Task: estimate the B3LYP-D4/C-PCM with 12 explicit outer waters result for aqueous-phase [AsO(C2H3O2)2(OH)2]− (trigonal bipyramidal, singlet, ligand bound by 2 carboxyl O; ligand, in any protonation state: acetate).
Answer: average As–O(carboxyl) bond length 1.958 angstrom, ⟨r(As–O_oxo)⟩ 1.666 angstrom, mean As–O(hydroxido) bond length 1.746 angstrom, number of H-bonds donated to outer-shell waters 0.00 and no. of H-bonds accepted from outer H₂O 6